{"formula": "RbLiH2Br2Cl2", "sg": "No. 5", "case": "-1.2% uniaxial strain parallel to [010]", "xc": "HSE06", "calculated smallest direct gap [eV]": 5.625, "hole mass (harmonic mean over directions) [m_e]": 2.017}
{"formula": "Hg3MgS2Se2", "sg": "Cmm2", "xc": "LAK", "calculated band gap [eV]": 0.6}
{"formula": "La4Ge2SSe", "sg": "No. 10", "xc": "r²SCAN", "calculated band gap [eV]": 0.0}
{"formula": "HfO2 (hafnia)", "sg": "No. 31", "case": "shear strain of +3.38% between the [100] and [010] directions", "xc": "LDA", "electron effective mass [electron masses]": 1.03}
{"formula": "Ge4SnO5", "sg": "No. 79", "xc": "r²SCAN", "formation energy [eV per atom]": -0.9}
{"formula": "Fe4Mn8In3Ga", "sg": "No. 221", "xc": "MACE-MPA-0 (machine-learned potential)", "shear modulus (Hill average) [GPa]": 42.86, "Young's modulus (Hill average) [GPa]": 114.0, "elastic constant C11 [GPa]": 126.2, "elastic constant C12 [GPa]": 104.0, "elastic constant C44 [GPa]": 95.97, "Poisson's ratio (Hill average)": 0.330}
{"formula": "RbSeO2F", "sg": "No. 11", "case": "(001) plane strained biaxially by +1.6%", "xc": "HSE03", "calculated smallest direct gap [eV]": 4.961}
{"formula": "Pt3Ni3GeSi2", "sg": "No. 119", "case": "pressurized to 4 GPa", "xc": "MS0", "density of states within about 0.2 eV of the Fermi level [states/eV per atom]": 0.309}
{"formula": "CsDyO2", "sg": "No. 166", "xc": "PBEsol+SOC", "remark": "doubtful: the run may have ended in a false, metastable or unconverged electronic or spin state", "density of states within about 0.2 eV of the Fermi level [states/eV per atom]": 1.341, "largest orbital moment on one atom, in size [μB]": 2.600}
{"formula": "V2Fe2Co3", "sg": "No. 160", "xc": "SevenNet-0 (machine-learned potential)", "bulk modulus [GPa]": 215}
{"formula": "PdGa2F5", "sg": "No. 123", "xc": "SevenNet-l3i5 (machine-learned potential)", "volume [Å³ per atom]": 17}
{"formula": "In3GaTe4", "case": "sheet, -1.5% uniaxial strain along a shortest lattice vector", "xc": "PBEsol", "hole mass (harmonic mean over directions) [m_e]": 0.230, "energy relative to the unstrained cell [meV/atom]": 1.325, "uniaxial stress, positive in tension [N/m]": -0.716}
{"formula": "Pt3TeS3Se2", "sg": "No. 156", "case": "(0001) plane strained biaxially by -2%", "xc": "OFR2", "density of states within about 0.2 eV of the Fermi level [states/eV per atom]": 0.130}
{"formula": "Pd7Ge", "sg": "Fm-3m", "case": "+2.4% biaxial strain in the (001) plane", "xc": "PBEsol", "volume [Å³ per atom]": 15}
{"formula": "Zr4SiC5", "sg": "No. 160", "xc": "rev-vdW-DF2", "volume [Å³ per atom]": 15}
{"formula": "CdZnSSe", "sg": "No. 186", "xc": "PET-OMAD-S+D3(BJ) (machine-learned potential)", "volume [Å³ per atom]": 23}